Calculated properties

Compound & Space group & Method & Result \\
\hline
Sr2FeOsO6 & I4/m & r2SCAN meta-GGA & largest local moment 3.82 μB; spontaneous magnetization 0.00 T; energy change from FM to the most stable non-FM ordering -161 meV per magnetic atom \\
Ca2CoWO6 & P21/c & DFT (PBE) & magnetic moment per atom 0.00 μB/atom \\
Ba2Bi2Te & Fmmm & DFT (PBE) & ρ 6.81 g/cm^3; energy relative to the most stable decomposition products 109 meV per atom; E_coh per atom 3.27 eV/atom; DOS at EF 0.08 per eV per atom \\
tetragonal Cs2AuAlF6 & I4/mmm, no. 139 & r2SCAN meta-GGA & formation enthalpy -2.90 eV/atom \\